Computed values

r²SCAN predicts that the (101) face of Ta4HfSi3 in I4/mcm (4.5 Å thick) has a density of states within about 0.2 eV of the Fermi energy of 0.576 states/eV per atom.
r²SCAN gives CuPt3La4 in Pmm2 a density of states within about 0.4 eV of the Fermi energy of 0.777 states/eV per atom.
PET-MAD-S 1.6 (machine-learned potential) gives HfBaF6 in Cmme a formation energy of -4.2 eV/atom.
mTASK gives a 2D form of TiP2O6F2 in P-3m1 (1 layer thick) a VBM depth below vacuum of 8.1 eV.
GGA-PBEsol gives the (001) face of RhSc3 in Pnma (9.0 Å thick) a work function φ of 2.9 eV.
HSE gives the (100) face of Cu2Pd5Sb in I4/mmm (10.1 Å thick) a theoretical band gap of 0.0 eV.
HSE gives Zr3HfBa6O14 in Amm2 (remark: doubtful: it includes the strain energy of another functional's geometry) an energy relative to the composition-weighted average of Ba3Hf2O7 and Ba3Zr2O7 in their I4/mmm forms of 0.113 meV/atom.
r2SCAN+SOC gives an arsenic dopant on a sulfur site (site 2 of 3) in Zn8S3Se2Te3 in Pm (1/6 substitution) a theoretical widest DOS gap near the Fermi level EF of 1.208 eV and a theoretical E_LUMO − E_HOMO of 0.000 eV.